r2SCAN meta-GGA predicts that the (010) surface of Pd2PtGe2 [Cmc21] (13.6 Å film) has a density of states within about 0.2 eV of the Fermi level of 0.245 states/eV per atom.
v2-sregTM predicts that a sheet of NbTe2 [P-6m2] (3 layers) has a density of states within about 0.2 eV of the Fermi level of 0.981 states/eV per atom.